Computed values

| Crystal | System | Functional | Remark | Force on the incident particle [eV/Å] | Projectile distance to the closest bromine atom [Å] | Projectile position along the inward surface normal, with the highest host atom as zero [Å] | E_kin of the projectile [eV] |
|---|---|---|---|---|---|---|---|
| Si(100)-(2×1):Br with one Br per dimer Si atom | one impact of a neutral 50 eV Ar atom, incident at 75° from the normal, on a line that passes 1.18 Å from Br 2.1 Å above the top and 0.66 Å from Br 2.1 Å above the top, slab at 0 K, at the moment of the greatest force on the projectile | r2SCAN molecular dynamics | one trajectory, not a mean | 22.0 | 1.85 | -3.27 | 40.66 |